{"compound": "GaF₃(011̄2) with one added GaF₃ unit", "system": "reaction Ga(PMe3)2* + 3 F* → GaF3(PMe3)2(g) at the added Ga atom (originally bonded to 6 F), A = 2.01 nm² per surface cell", "method": "HSE06-D3(BJ)//r²SCAN+rVV10", "remark": "not checked against measurements; a state may be metastable", "desorption energy of the etch product [eV]": 3.68}
{"compound": "interstitial C near SiO₂ on the (0001)/(000-1) faces of 4H-SiC, model 3", "system": "a-SiO₂ on 4H-SiC(0001), Si face, interface 1, 4.9 Å into the SiO₂, neighbours 1 O, 1 Si at q = +2, 1 O, 2 Si at q = -1", "method": "HISS", "remark": "one site in one model; shallow levels aren't counted; includes a wider rearrangement of the stack; the defect moves or rebonds away from this site; its depth differs with its charge", "stable charge with the Fermi level at the VBM of 4H-SiC [e]": 2, "stable charge with the Fermi level at the CBM of 4H-SiC [e]": -1}
{"compound": "aqueous [Mn(C₂H₇NO)(OH)(H₂O)₃]⁺ ion", "system": "octahedral, sextet, ligand bound by 1 alcohol OH and 1 amine N, protonated at coordinated alcohol O; ligand, in any protonation state: ethanolamine", "method": "B3LYP-D4/C-PCM with 12 explicit outer waters", "mean bond length from Mn to the ligand's amine N [Å]": 2.270, "mean bond length from Mn to the ligand's alcohol OH [Å]": 2.293, "mean bond length from Mn to hydroxide [Å]": 2.097, "mean bond length from Mn to water [Å]": 2.270, "number of hydrogen bonds donated to the outer waters": 8, "number of hydrogen bonds accepted from the outer waters": 5}
{"compound": "chlorinated α-Al₂O₃(0001) (terminal Cl density 5.1 nm⁻², bridging OH density 5.1 nm⁻²)", "system": "reaction O-H* + TiCl4 → O-TiCl3* + HCl (first ligand exchange), lateral cell size 1.37 nm²", "method": "r²SCAN+rVV10", "highest occupied level of the slab (before the step, relative to vacuum) [eV]": -8.76, "lowest unoccupied level of the slab (before the step, relative to vacuum) [eV]": -2.81, "highest occupied level of the slab (after the step, with any gaseous product gone, relative to vacuum) [eV]": -8.07, "lowest unoccupied level of the slab (after the step, with any gaseous product gone, relative to vacuum) [eV]": -5.77}
{"compound": "fluorinated bixbyite In₂O₃(111) with 3.4 F/nm²", "system": "ligand transfer F* + HCl → Cl* + HF, which hands Cl to a top In atom (originally bonded to 3 O and 3 F), A = 1.78 nm² per surface cell", "method": "transition-state theory on r²SCAN+rVV10", "remark": "this method missed its lab check on barriers; a barrierless path may exist; the reagent may bind far more strongly at the surface's O", "log10 of the rate constant of crossing the barrier in s⁻¹ (from the adsorbed state, 150 °C)": 7.9, "log10 of the rate constant of crossing the barrier in s⁻¹ (from the adsorbed state, 250 °C)": 8.5, "log10 of the rate constant of crossing the barrier in s⁻¹ (from the adsorbed state, 350 °C)": 9.0}
{"compound": "β-Si3N4(0001) with 6.0 NH2 and 6.0 NH per nm²", "system": "etch step (*N)2(*NH)SnF + HCl(g) → (*N)2SnClF···*NH2 (HCl adding across the Sn-N back bond (to *NH); Sn in place of the reacting Si atom), 1.50 nm² cell", "method": "RPBE//r²SCAN+rVV10", "remark": "not checked against measurements", "reaction energy (from the separated reactants to the product) [eV]": -0.61}
{"compound": "Ga-Zn-O in the amorphous phase (Ga:Zn at. ratio 5:1)", "system": "Ga atom (bonded to 5 O; 3.98 Å from the defect) at interstitial H (charge +1; as a hydroxyl; nearest metals Ga at 2.4 Å, Zn at 2.5 Å, Ga at 3.0 Å, Ga at 3.1 Å and Ga at 3.2 Å)", "method": "LAK on r²SCAN geometries", "remark": "such values missed their lab check; a learned potential made the glass", "quadrupole coupling C_Q of ⁷¹Ga [MHz]": 11.8}
{"compound": "dried amorphous SiO₂ surface with strained, exposed Si and a free OH density of 1.4 nm⁻²", "system": "C atom (bonded to 3 H and C; one of 3 alike) of intact adsorbed tBuCOOH, 0.69 nm⁻² coverage", "method": "PBEsol ΔSCF on r²SCAN+rVV10 geometries", "remark": "not checked against measurements; one small patch, and a learned potential made the glass; the surface is metastable, as it has a lower form; at best metastable, as a reacted form is lower", "core-level C 1s binding-energy shift (relative to C bonded to 3 H and C in gaseous tBuCOOH, a mean over 3 such atoms) [eV]": 0.54}
{"compound": "amorphous CaMgSi₂O₆ network", "system": "one triplet O2 molecule", "method": "r²SCAN on r²SCAN+rVV10 geometries", "remark": "not checked against measurements; a learned potential made the glass; the search can miss sites where the gas takes an electron or reacts; in some cells a lower path may be missing, or what the saddle joins is unconfirmed, or one of the path's saddles is unconfirmed, so the barrier may be too low, or the top is approximate, as no saddle converged", "barrier to permeation (highest point of the easiest path through the glass, relative to the free gas, median over 5 cells) [eV]": 1.80, "barrier to diffusion (highest point of the easiest path through the glass, relative to the lowest site, median over 5 cells) [eV]": 1.60}
{"compound": "gas-phase addition Mo((CH3)3CN)2Cl2 + BCl3 → Mo(BCl2NC(CH3)3)((CH3)3CN)Cl3", "method": "ωB97M-V//ωB97X-D3(BJ)", "remark": "not checked against measurements", "activation enthalpy at 298 K (from separated reactants, singlet path) [kJ/mol]": 9.8}
{"compound": "a bilayer of ZrSSe (S-Zr-Se from the bottom) on ZrSe2 in AbC AbC stacking", "system": "sites lettered from the bottom, anions in capitals, strained to a common lattice", "method": "rev-vdW-DF2", "remark": "not checked against measurements", "valence band maximum relative to the vacuum above [eV]": -5.715, "conduction band minimum relative to the vacuum above [eV]": -5.432}
{"compound": "amorphous 4:1:1 indium-gallium-zinc oxide", "system": "O atom (bonded to 3 In; 3.11 Å from the defect) at an O vacancy (charge 0; the missing O was bonded to 2 In and 1 Ga; nearest metals In at 1.3 Å, In at 1.9 Å, Ga at 2.6 Å, Zn at 3.1 Å and In at 3.9 Å)", "method": "LAK on r²SCAN geometries", "remark": "such values missed their lab check; a learned potential made the glass", "quadrupole coupling C_Q of ¹⁷O [MHz]": 4.38}
{"compound": "unsaturated bond on a Ga atom bonded to three N atoms, close to the interface of HfO₂ on GaN(0001)", "system": "0.7 Å into the GaN from interface 1, the Ga face, (0001), of GaN against HfO2, total charge 0, reaction: Ga-H + H2O → Ga-OH + H2", "method": "HISS", "remark": "one path at one site in one model; not checked against measurements", "forward barrier [eV]": 1.47, "reverse barrier [eV]": 1.49, "reaction energy (final less initial state) [eV]": -0.02}
{"compound": "H interstitial near the SiO₂/GaN(11̄00) interface", "system": "2.1 Å from interface 1 in a-SiO₂, bonded to 1 O for q = +1 and to 1 Ga for q = -1", "method": "DFT-HSE06", "remark": "one site in one model; its depth differs with its charge", "net spin moment (charge state -1) [μB]": 0.00, "length of the H atom's shortest bond, to Ga (charge state -1) [Å]": 1.581, "intrinsic atomic orbital (IAO) charge of the H atom (charge state -1) [e]": -0.16}
{"compound": "H_i migration along the (101) twin boundary of C54-phase TiSi₂", "system": "axis convention a < b < c (shortest to longest)", "method": "DFT-PBEsol", "remark": "not checked against measurements", "migration barrier (along [010]) [eV]": 0.50, "migration barrier (along [-101]) [eV]": 0.49, "migration barrier in the easiest direction minus the bulk's [eV]": 0.05, "migration barrier in the easiest direction minus the bulk's, plus the segregation energy [eV]": 0.10}
{"compound": "Al at the Rh(111)/TiN(001) coincidence interface", "system": "one solute atom per 1.00 nm², with TiN strained 2.4% and -0.8% to fit a 16:11 surface-cell match at 4.3° rotation", "method": "DFT-PBEsol", "remark": "the same calculation in r2SCAN missed its lab check; an idealized interface, with no sites tried inside the TiN", "Rice-Wang change in the work of separation per solute atom (negative if embrittling) (solute on the Rh fracture surface) [eV]": -0.20}
{"compound": "amorphous InGaZnO₄ surface carrying 6.9 × 10¹⁴ OH/cm²", "system": "band of the bend of OH bonded to Ga and Hf (the higher in wavenumber of 2 such; one mode per cell) at the reacting site after the step O-HfCl3* + H2O → O-HfCl2(OH)* + HCl (earlier: HfCl4 binds at O-H and loses Cl as HCl), A_cell = 1.2 nm²", "method": "DFT-PBEsol", "remark": "such values missed their lab check in r2SCAN+rVV10; one small patch, and a learned potential made the glass; other bonds also changed, which the equation doesn't show; the product may have lower forms", "harmonic wavenumber [cm-1]": 1032}
{"compound": "Mo-doped rutile GeO₂ (P42/mnm) with 4.17% of the Ge sites substituted (1.5×10²¹ cm⁻³)", "system": "neutral dopants in a periodic supercell, undoped r2SCAN lattice parameters, without SOC", "method": "DFT-r2SCAN", "remark": "not checked against measurements", "shift of the valence band edge on doping (aligned at the host's cores) [eV]": -0.021, "spectral weight kept by the valence band edge [%]": 99, "share of the valence band edge on Mo [%]": 0.1, "spin splitting of the valence band edge (minority minus majority) [eV]": 0.010, "shift of the conduction band edge on doping (aligned at the host's cores) [eV]": 0.194, "spectral weight kept by the conduction band edge [%]": 94}
{"compound": "amorphous 3:1:1 indium-gallium-zinc oxide", "system": "O atom (neighbours Ga at 1.94 Å (which has 4 O), Zn at 2.06 Å (4 O), In at 2.20 Å (5 O), In at 2.40 Å (5 O); 2.63 Å from the defect) at an O vacancy (charge +2; the missing O was bonded to 3 In; nearest metals In at 2.2 Å, In at 2.5 Å, In at 3.1 Å, Ga at 3.5 Å and In at 3.5 Å), spectrum broadened by 1 eV, photon energies calibrated using the experimental ZnO peak", "method": "r²SCAN with half a core hole", "remark": "not checked against measurements; a learned potential made the glass", "peak cross-section of the O K-edge absorption (1st of 2 peaks) [Mb]": 1.13, "peak cross-section of the O K-edge absorption (2nd of 2 peaks) [Mb]": 0.77}
{"compound": "Al₃Ni₂", "space_group": "P3̄m1", "system": "self-supporting film (orientation (101̄0), thickness 2.84 nm), 25 atomic planes, top and bottom surfaces terminated by aluminum", "method": "RPBE on rescaled r²SCAN geometries", "remark": "not checked against measurements", "excess energy over the bulk crystal (0 K, surplus atoms referred to Al metal) [eV/atom]": 0.083, "excess energy per nominal surface area (0 K, surplus atoms referred to Al metal) [J/m²]": 1.35}
{"compound": "surface reaction CH₃CH(CH₃)OH_ads → CH₃CH(CH₃)O_ads + H_ads on Mo(110) with 8.0 × 10¹⁴ cm⁻² of preadsorbed Cl", "system": "lateral cell area: 1.12 nm²", "method": "RPBE//rev-vdW-DF2", "remark": "the layer rearranges into a higher form than its reference, and a lower one may exist; the reactant is unbound in this method, so this means little", "activation barrier from the adsorbed reactant [eV]": 0.97}
{"compound": "amorphous 3:2:1 indium-gallium-zinc oxide", "system": "Zn atom (bonded to 4 O; to 5 O without the defect; 2.83 Å from the defect) at interstitial H (charge +1; as a hydroxyl; nearest metals Ga at 2.4 Å, Zn at 2.4 Å, Zn at 2.6 Å, In at 2.6 Å and In at 2.7 Å)", "method": "LAK on r²SCAN geometries", "remark": "such values missed their lab check; a learned potential made the glass", "quadrupole coupling C_Q of ⁶⁷Zn [MHz]": 21.5}
{"compound": "Bi5 cluster on defective freestanding 1L-MoS₂, with 1 of every 16 top-face S atoms missing", "system": "lowest total energy among the structures sampled, no cluster-surface reaction", "method": "DFT-PBEsol", "remark": "the same calculation in r2SCAN+rVV10 missed its lab check", "binding energy per atom against free atoms (positive if bound) [eV]": 2.71}
{"compound": "reaction Co(cyclo[C(CHCH3)CHCHCHCH])(EtCp)* → Co(EtCp)* + cyclo[C(CHCH3)CHCHCHCH]* on Co(0001)", "method": "optB88-vdW//rev-vdW-DF2", "remark": "the same calculation in rev-vdW-DF2 missed its lab check; an adsorbate's ring lies on the surface, and has nearly left its metal", "activation barrier from the adsorbed reactant [eV]": 0.97}